Computed values

CeRu2Ge2 (I4/mmm) | r²SCAN | mass per unit volume: 8.87 g/cm3 | ΔE vs. competing phases: -66 meV atom⁻¹ | atomisation energy per atom: 5.58 eV atom⁻¹ | electronic density of states at the Fermi level N(E_F): 0.58 per eV per atom
Ta2WBe2 (P4/mbm) | r²SCAN | mass per unit volume: 13.94 g/cm3 | ΔE vs. competing phases: -22 meV atom⁻¹ | atomisation energy per atom: 6.54 eV atom⁻¹ | electronic density of states at the Fermi level N(E_F): 0.40 per eV per atom
HfMoO4 (P2_1/c) | r²SCAN+rVV10 | mass per unit volume: 8.02 g/cm3 | ΔE vs. competing phases: 42 meV atom⁻¹ | atomisation energy per atom: 6.98 eV atom⁻¹ | electronic density of states at the Fermi level N(E_F): 0.10 per eV per atom
Cs2CO3 (P2_1/c) | r²SCAN+rVV10 | mass per unit volume: 4.45 g/cm3 | ΔE vs. competing phases: -289 meV atom⁻¹ | atomisation energy per atom: 4.91 eV atom⁻¹ [lab value: density 4.24 g/cm³ (monoclinic, 298 K)]